When the aqueous conversion of [TaO(C7H4O3)(OH)2(H2O)]⁻ (distorted octahedral, singlet, ligand bound by 1 carboxyl O and 1 phenolic O) to [TaO(C7H4O3)(OH)2]⁻ (square pyramidal, singlet, ligand bound by 1 carboxyl O and 1 phenolic O) (balanced by liquid water; ligand, in any protonation state: salicylate) is calculated with LC-ωPBE-D3(BJ)/SMD//B3LYP-D4 with no outer waters (remark: not checked against measurements), the standard Gibbs energy change at 25 °C is 4.9 kJ/mol.

We ran r2SCAN-D4/SMD//B3LYP-D4 with no outer waters on the aqueous conversion of [Co(C4H3O6)(H2O)3] (octahedral, singlet, ligand bound by 1 alcohol O and 2 carboxyl O, protonated at alcohol O) to [Co(C4H3O6)(H2O)3] (octahedral, quintet, ligand bound by 1 alcohol OH and 2 carboxyl O, protonated at coordinated alcohol O) (ligand, in any protonation state: L-tartrate) (remark: not checked against measurements) and found that its standard Gibbs energy change at 25 °C is 92.1 kJ/mol.

We ran LC-ωPBE-D3(BJ)/SMD//B3LYP-D4 with no outer waters on the aqueous conversion of [As(C4H2O6)(OH)3]²⁻ (octahedral, singlet, ligand bound by 2 alcohol O and 1 carboxyl O) to [AsO(C4H3O6)(OH)2]²⁻ (trigonal bipyramidal, singlet, ligand bound by 1 alcohol O and 1 carboxyl O, protonated at alcohol O) (balanced by liquid water; ligand, in any protonation state: L-tartrate) (remark: not checked against measurements) and found that its standard Gibbs energy change at 25 °C is 11.3 kJ/mol.

We ran r2SCAN-D4/SMD//B3LYP-D4 with no outer waters on the aqueous conversion of [Ga(C6H15NO3)(H2O)5]³⁺ (octahedral, singlet, ligand bound by 1 alcohol O, protonated at alcohol O ×2 and amine N) to [Ga(C6H16NO3)(OH)(H2O)4]³⁺ (octahedral, singlet, ligand bound by 1 alcohol OH, protonated at alcohol O ×2, amine N and coordinated alcohol O) (balanced by liquid water; ligand, in any protonation state: triethanolamine) (remark: not checked against measurements) and found that its standard Gibbs energy change at 25 °C is 13.2 kJ/mol.

We ran r2SCAN-D4/SMD//B3LYP-D4 with no outer waters on the aqueous conversion of [Ce(C4H4O4)(H2O)8]⁺ (capped square antiprismatic, doublet, ligand bound by 1 carboxyl O) to [Ce(C4H4O4)(H2O)7]⁺ (dodecahedral, doublet, ligand bound by 1 carboxyl O) (balanced by liquid water; ligand, in any protonation state: succinate) (remark: not checked against measurements; Ce's f orbital was held fixed, which can move it by several kJ/mol) and found that its standard Gibbs energy change at 25 °C is 13.5 kJ/mol.

When the aqueous conversion of [Ga(C2H3O2)3(H2O)3] (octahedral, singlet, ligand bound by 3 carboxyl O) to [Ga(C2H3O2)3(H2O)2] (octahedral, singlet, ligand bound by 4 carboxyl O) (balanced by liquid water; ligand, in any protonation state: acetate) is calculated with PBE0-D3(BJ)/SMD//B3LYP-D4 with no outer waters (remark: not checked against measurements), the standard Gibbs energy change at 25 °C is -0.3 kJ/mol.

When the aqueous conversion of [Fe(C2H4NO2)3] (distorted octahedral, sextet, ligand bound by 3 amine N and 3 carboxyl O) to [Fe(C2H4NO2)3] (octahedral, doublet, ligand bound by 3 amine N and 3 carboxyl O) (ligand, in any protonation state: glycinate) is calculated with ωB97M-V/SMD//B3LYP-D4 with no outer waters (remark: not checked against measurements), the standard Gibbs energy change at 25 °C is 19.8 kJ/mol.

When the aqueous conversion of [Pb(C2H7NO)(OH)]⁺ (distorted trigonal pyramidal, singlet, ligand bound by 1 alcohol OH and 1 amine N, protonated at coordinated alcohol O) to [Pb(C2H7NO)(OH)(H2O)]⁺ (trigonal pyramidal, singlet, ligand bound by 1 amine N, protonated at alcohol O) (balanced by liquid water; ligand, in any protonation state: ethanolamine) is calculated with r2SCAN-D4/SMD//B3LYP-D4 with no outer waters (remark: not checked against measurements), the standard Gibbs energy change at 25 °C is -0.3 kJ/mol.

When the aqueous conversion of [In(C3H4N2)3(H2O)3]³⁺ (octahedral, singlet, ligand bound by 3 ring N, protonated at ring N ×3) to [In(C3H4N2)3(H2O)4]³⁺ (pentagonal bipyramidal, singlet, ligand bound by 3 ring N, protonated at ring N ×3) (balanced by liquid water; ligand, in any protonation state: imidazole) is calculated with ωB97M-V/SMD//B3LYP-D4 with no outer waters (remark: not checked against measurements), the standard Gibbs energy change at 25 °C is 19.2 kJ/mol.